DFT results

tetragonal (P42/nmc) HfO2 with Si on 6.25% of the cation sites (clamped to the polar phase's (001) plane at +2% biaxial strain, in its own lowest orientation, one quasi-random Hf30Si2O64 cell) was studied in r2SCAN+rVV10 (remark: the tetragonal cell is distorted, and is tetragonal only on average), where its calculated density equals 9.833 g/cm^3 and its effective frequency of the polar phonons equals 293 cm⁻¹.
(Sc, Ta) co-doped monoclinic Hf0.5Zr0.5O2 (P21/c) with 3.12% Sc and 3.12% Ta on the cation sites (zero stress, one Hf15Zr15ScTaO64 special quasirandom structure (SQS)) was studied in r2SCAN+rVV10, where its calculated density equals 7.964 g/cm^3 and its effective frequency of the polar phonons equals 348 cm⁻¹.
monoclinic P21/c HfO2 with 3.12% cation-site Mg doping and 1.56% of O sites vacant for charge compensation (epitaxial constraint: polar phase (001), biaxial strain -2%, orientation of lowest energy for this phase, 1 SQS, Hf31MgO63) was studied in r2SCAN+rVV10, where its calculated density equals 10.260 g/cm^3 and its effective frequency of the polar phonons equals 364 cm⁻¹.
Pca2₁ Hf0.5Zr0.5O2 with 6.25% La on cation sites, compensated by vacancies on 1.56% of O sites ((001) film, εxx = εyy = -2%, single SQS cell (Hf15Zr15La2O63)) was studied in r2SCAN+rVV10, where its calculated density equals 8.315 g/cm^3 and its effective frequency of the polar phonons equals 291 cm⁻¹.
Within r2SCAN+rVV10, Pca2₁ Hf0.5Zr0.5O2 with 12.5% Y on cation sites, compensated by vacancies on 3.12% of O sites ((001) film, εxx = εyy = -2%, single SQS cell (Hf14Zr14Y4O62)) is found to have a calculated density of 7.983 g/cm^3 and an effective frequency of the polar phonons of 299 cm⁻¹.
wurtzite AlN with Be on 8.33% of the cation sites and Ge on 8.33% of the cation sites (stress-free, one quasi-random Al40Be4Ge4N48 cell) was studied in r2SCAN+rVV10, where its calculated density equals 3.520 g/cm^3, its effective polar phonon frequency perpendicular to c equals 654 cm⁻¹ and its effective polar phonon frequency (∥ c) equals 602 cm⁻¹.
Within r2SCAN+rVV10, m-Hf0.5Zr0.5O2 (space group P21/c) with substitutional Gd at 3.12% and Sc at 3.12% of cation sites plus charge-compensating vacancies at 1.56% of O sites (zero stress, one Hf15Zr15GdScO63 special quasirandom structure (SQS)) is found to have a calculated density of 7.833 g/cm^3 and an effective frequency of the polar phonons of 345 cm⁻¹.
Within r2SCAN+rVV10, (La, Nb) co-doped monoclinic ZrO2 (P21/c) with 6.25% La and 6.25% Nb on the cation sites (epitaxial constraint: polar phase (001), biaxial strain -2%, orientation of lowest energy for this phase, 1 SQS, Zr28La2Nb2O64) is found to have a calculated density of 5.987 g/cm^3 and an effective frequency of the polar phonons of 337 cm⁻¹.
P42/nmc HfO2 containing 6.25 cation% Si and non-compensating O vacancies on 1.56% of the O sublattice (zero stress, one Hf30Si2O63 special quasirandom structure (SQS)) was studied in r2SCAN+rVV10 (remark: the tetragonal cell is distorted, and is tetragonal only on average), where its calculated density equals 10.170 g/cm^3 and its effective frequency of the polar phonons equals 211 cm⁻¹.
HfI4 in the solid state (chain polymer in C2/c, Z(primitive) = 4) was studied in rev-vdW-DF2, where its calculated density equals 5.732 g/cm^3 and its lattice parameter (unique axis) equals 11.694 angstrom.
Randomly placed Si vacancies in Si2 Ti1 (space group Cmcm, orthorhombic) (concentration 9% on the silicon sublattice, 6.1 per 100 sites overall) was studied in PBEsol, where its theoretical density equals 3.99 g/cm^3 and its (V − V_perfect)/V_perfect at equal number of lattice sites (uncertainty ≥ 0.5 pp) equals -1.5 %.
Within PBEsol on rescaled r2SCAN cells, amorphous TaB2 (nspin = 1) (remark: not checked against measurements; a learned potential made the glass) is found to have a ρm of 11.41 g/cm^3.
polar orthorhombic (Pca21) Hf0.5Zr0.5O2 with La on 12.5% of the cation sites and W on 6.25% of the cation sites (stress-free, one quasi-random Hf13Zr13La4W2O64 cell) was studied in r2SCAN+rVV10, where its calculated density equals 8.059 g/cm^3 and its effective frequency of the polar phonons equals 267 cm⁻¹.
Within r²SCAN, amorphous TiB2 (without spin) (remark: not checked against measurements; a learned potential made the glass) is found to have a ρm of 4.17 g/cm^3 and a density of states at the Fermi level of 0.28 states/(eV atom).
Within PBEsol, randomly placed interstitial C atoms in Co (space group P6_3/mmc, hexagonal) (6.2 per 100 host sites, ferromagnetic initial configuration) is found to have a theoretical density of 9.24 g/cm^3 and a (V − V_perfect)/V_perfect at equal number of lattice sites (uncertainty ≥ 0.5 pp) of 3.8 %.
Within r2SCAN+rVV10, ZrO2 in the tetragonal P42/nmc phase with 12.5% yttrium and 12.5% tantalum substitution on the cation sublattice (zero stress, one Zr24Y4Ta4O64 special quasirandom structure (SQS)) is found to have a calculated density of 6.558 g/cm^3 and an effective frequency of the polar phonons of 243 cm⁻¹.